Formula; Space group; observed; Method; Result
thorium monoantimonide (ThSb); Pm-3m; -; DFT-r2SCAN; "mass density 10.09 g cm⁻³; decomposition energy ΔEd (compound minus competing phases) 164 meV atom⁻¹; cohesive energy 5.18 eV/atom; density of states at the Fermi level 0.50 per eV per atom"
ErCo2B2; I4/mmm; -; DFT-r2SCAN; "mass density 8.95 g cm⁻³; decomposition energy ΔEd (compound minus competing phases) -37 meV atom⁻¹; density of states at the Fermi level 0.30 per eV per atom"
CoRuO4; Cmmm; -; DFT-r2SCAN; "mass density 6.55 g cm⁻³; decomposition energy ΔEd (compound minus competing phases) -10 meV atom⁻¹; cohesive energy 4.92 eV/atom; density of states at the Fermi level 0.17 per eV per atom"
aluminum telluride (Al2Te3); Cc; Al2Te3 (phase not stated): density = 4.5 g/cm³ (300 K), cohesive energy = 3.36 eV per atom (heats of formation); DFT-r2SCAN; "mass density 4.43 g cm⁻³; decomposition energy ΔEd (compound minus competing phases) 15 meV atom⁻¹; cohesive energy 3.35 eV/atom"
Mg3Rh3Ge; R-3m; -; DFT-r2SCAN; "mass density 6.75 g cm⁻³; decomposition energy ΔEd (compound minus competing phases) 22 meV atom⁻¹; cohesive energy 4.19 eV/atom; density of states at the Fermi level 0.16 per eV per atom"
Hf3CuSi3; C2/m; -; DFT-r2SCAN; "mass density 10.07 g cm⁻³; decomposition energy ΔEd (compound minus competing phases) 9 meV atom⁻¹; cohesive energy 6.05 eV/atom; density of states at the Fermi level 0.33 per eV per atom"
SrCr10O15; Cmce; -; r²SCAN+U; "mass density 5.16 g cm⁻³; decomposition energy ΔEd (compound minus competing phases) 65 meV atom⁻¹"
MnPd6Zn5; Cmmm; -; DFT-r2SCAN; "mass density 10.02 g cm⁻³; decomposition energy ΔEd (compound minus competing phases) 7 meV atom⁻¹; cohesive energy 3.51 eV/atom; density of states at the Fermi level 0.20 per eV per atom"
Sr4FeIrO8; Cmmm; -; DFT-r2SCAN; "mass density 6.25 g cm⁻³; decomposition energy ΔEd (compound minus competing phases) 6 meV atom⁻¹; cohesive energy 5.34 eV/atom"
alpha-zirconium monosilicide; -; density = 5.69 g/cm³ (B27, calculated from X-ray cell); DFT-r2SCAN; "mass density 5.61 g cm⁻³; decomposition energy ΔEd (compound minus competing phases) -102 meV atom⁻¹; cohesive energy 6.15 eV/atom; density of states at the Fermi level 0.22 per eV per atom"
MnCoAs; Pnma; -; DFT-r2SCAN; "mass density 7.87 g cm⁻³; decomposition energy ΔEd (compound minus competing phases) 37 meV atom⁻¹; cohesive energy 3.90 eV/atom; density of states at the Fermi level 0.26 per eV per atom"
LaFeCo; Imma; -; DFT-r2SCAN; "mass density 8.11 g cm⁻³; decomposition energy ΔEd (compound minus competing phases) 289 meV atom⁻¹; cohesive energy 4.30 eV/atom; density of states at the Fermi level 0.78 per eV per atom"
LaIn2Bi2; Cmcm; -; r²SCAN+rVV10; "mass density 8.81 g cm⁻³; decomposition energy ΔEd (compound minus competing phases) 25 meV atom⁻¹; cohesive energy 3.42 eV/atom; density of states at the Fermi level 0.40 per eV per atom"
Cr2TiO5; Cmcm; -; DFT-r2SCAN; "mass density 4.38 g cm⁻³; decomposition energy ΔEd (compound minus competing phases) 42 meV atom⁻¹; cohesive energy 5.95 eV/atom"
A15 Mo3Pt; Pm-3n; -; DFT-r2SCAN; "mass density 12.95 g cm⁻³; decomposition energy ΔEd (compound minus competing phases) 70 meV atom⁻¹; cohesive energy 5.75 eV/atom; density of states at the Fermi level 0.94 per eV per atom"
rubidium strontium fluoride (RbSrF3); R3c; -; r²SCAN+rVV10; "mass density 3.83 g cm⁻³; decomposition energy ΔEd (compound minus competing phases) 58 meV atom⁻¹; cohesive energy 4.77 eV/atom"
Hf3Bi2Sb; Cmcm; -; optB86b-vdW; "mass density 12.54 g cm⁻³; decomposition energy ΔEd (compound minus competing phases) -10 meV atom⁻¹; density of states at the Fermi level 0.48 per eV per atom"
Cu3Au-type Ni3Sn; -; -; DFT-r2SCAN; "mass density 9.76 g cm⁻³; cohesive energy 4.43 eV/atom; density of states at the Fermi level 0.534 per eV per atom"
SrLaAu3; Cmcm; -; DFT-r2SCAN; "mass density 10.27 g cm⁻³; decomposition energy ΔEd (compound minus competing phases) 44 meV atom⁻¹; cohesive energy 4.01 eV/atom; density of states at the Fermi level 0.72 per eV per atom"
SbSiSe3; R-3; -; r²SCAN+rVV10; "mass density 4.86 g cm⁻³; decomposition energy ΔEd (compound minus competing phases) 24 meV atom⁻¹; cohesive energy 3.52 eV/atom"
LaRu4Sb12; Im-3; -; DFT-r2SCAN; "mass density 8.18 g cm⁻³; decomposition energy ΔEd (compound minus competing phases) -28 meV atom⁻¹; cohesive energy 3.92 eV/atom; density of states at the Fermi level 0.49 per eV per atom"
Mg2TeO5; Cmcm; -; DFT-r2SCAN; "mass density 4.37 g cm⁻³; decomposition energy ΔEd (compound minus competing phases) 44 meV atom⁻¹; cohesive energy 4.57 eV/atom"
CaSbS2Br; C2/m; -; r²SCAN+rVV10; "mass density 3.82 g cm⁻³; decomposition energy ΔEd (compound minus competing phases) 8 meV atom⁻¹; cohesive energy 3.87 eV/atom"
MgFePt6; P4/mmm; -; DFT-r2SCAN; "mass density 17.41 g cm⁻³; decomposition energy ΔEd (compound minus competing phases) -6 meV atom⁻¹; cohesive energy 5.53 eV/atom; density of states at the Fermi level 0.75 per eV per atom"
Cu8Ga; I4/mmm; -; DFT-r2SCAN; "mass density 9.08 g cm⁻³; decomposition energy ΔEd (compound minus competing phases) 5 meV atom⁻¹; cohesive energy 3.82 eV/atom; density of states at the Fermi level 0.30 per eV per atom"
Hf3AlN; Cmcm; Hf3AlN (phase not stated): density = 11.2 g/cm³ (ceramic); DFT-r2SCAN; "mass density 11.52 g cm⁻³; decomposition energy ΔEd (compound minus competing phases) -35 meV atom⁻¹; cohesive energy 6.55 eV/atom; density of states at the Fermi level 0.46 per eV per atom"
Sr2FeO3Br; P4/nmm; -; r²SCAN+U+rVV10; "mass density 5.10 g cm⁻³; decomposition energy ΔEd (compound minus competing phases) -24 meV atom⁻¹"
Co2GaAl; P4/mmm; -; DFT-r2SCAN; "mass density 7.76 g cm⁻³; decomposition energy ΔEd (compound minus competing phases) -1 meV atom⁻¹; cohesive energy 4.32 eV/atom; density of states at the Fermi level 0.29 per eV per atom"
L10 CrPt; P4/mmm; -; DFT-r2SCAN; "mass density 14.36 g cm⁻³; cohesive energy 5.06 eV/atom; density of states at the Fermi level 0.55 per eV per atom"
KMo3Te3; P63/m; -; DFT-r2SCAN; "mass density 6.15 g cm⁻³; decomposition energy ΔEd (compound minus competing phases) -68 meV atom⁻¹; cohesive energy 4.10 eV/atom"
PdCrO4; Cmmm; -; DFT-r2SCAN; "mass density 6.17 g cm⁻³; decomposition energy ΔEd (compound minus competing phases) 35 meV atom⁻¹; cohesive energy 4.44 eV/atom"
ZrRuZn4; Cmcm; -; DFT-r2SCAN; "mass density 8.05 g cm⁻³; decomposition energy ΔEd (compound minus competing phases) 263 meV atom⁻¹; cohesive energy 3.10 eV/atom; density of states at the Fermi level 0.44 per eV per atom"